DFT results

wurtzite AlN with Ga on 83.3% of the cation sites, stress-free, one quasi-random Ga40Al8N48 cell, uniform polarization reversal through the layered hexagonal structure / PBEsol (remark: the same calculation in r2SCAN+rVV10 missed its lab check; real films switch at far lower fields) / Ec (intrinsic, max. path slope, forward) 40.2 MV/cm / backward intrinsic coercive field (maximum-slope estimate from the switching path) 40.2 MV/cm
Si-doped, O-deficient polar orthorhombic Pca2_1 Hf0.5Zr0.5O2 with Si on 6.25% of cation sites and uncompensated vacancies on 3.12% of O sites, σ = 0, Hf15Zr15Si2O62 SQS (one configuration), homogeneous P reversal through P4_2/nmc / PBEsol (remark: the same calculation in r2SCAN+rVV10 missed its lab check; the polar phase is strongly distorted; real films switch at far lower fields) / Ec (intrinsic, max. path slope, forward) 15.7 MV/cm / backward intrinsic coercive field (maximum-slope estimate from the switching path) 5.3 MV/cm